First-principles data

We ran PBEsol on L12-ordered Pt3Ni and found that its unit-cell parameter a is 3.825 Å.

When trigonal Ga4N2PAs (#156) is calculated with PBE, the unit-cell parameter a is 3.594 Å and the lattice constant c is 11.92 Å.

When Br on the S site (next to 3 Ta) in hexagonal TaWS4 (#187) (sublattice concentration 1/16) is calculated with rev-vdW-DF2, the unit-cell parameter a is 3.249 Å, the lattice constant c is 12.41 Å, the avg. dopant–NN distance (3 neighbors) is 2.670 Å and the volume change per atom is 1.409 %.

We ran PBEsol on rhombohedral CuCoSi4 (#166) and found that its unit-cell parameter a is 3.845 Å, its lattice constant c is 18.79 Å, its mass per unit volume is 4.864 g cm⁻³, its average nearest-neighbour interatomic distance is 2.306 Å and its minimum nearest-neighbour distance is 2.269 Å.

We ran PBE on hexagonal IrMn3 (#194) and found that its unit-cell parameter a is 5.167 Å, its lattice constant c is 4.041 Å, its mass per unit volume is 12.69 g cm⁻³, its average nearest-neighbour interatomic distance is 2.460 Å and its minimum nearest-neighbour distance is 2.425 Å. Experiment gives IrMn3 (L12 (AuCu3 type), Pm-3m) a density of 11070 kg/m³.

When BiSb3Te6 (Cm) is calculated with PBE+D3(BJ), the unit-cell parameter a is 7.452 Å, the lattice constant b is 4.302 Å and the lattice constant c is 20.02 Å.

We ran PBE on hexagonal close-packed Li (remark: doubtful: the k-mesh, or the interpolation on it, may be too coarse) and found that its unit-cell parameter a is 3.036 Å and its lattice constant c is 5.086 Å. In the lab, it shows a = 3.111 Å (hexagonal).

We ran r2SCAN+D3(BJ) on monoclinic SnSSe (#11) and found that its unit-cell parameter a is 6.116 Å, its lattice constant b is 3.745 Å, its lattice constant c is 6.475 Å, its mass per unit volume is 5.144 g cm⁻³, its average nearest-neighbour interatomic distance is 2.616 Å and its interaxial angle β in the conventional cell is 90.61 degrees.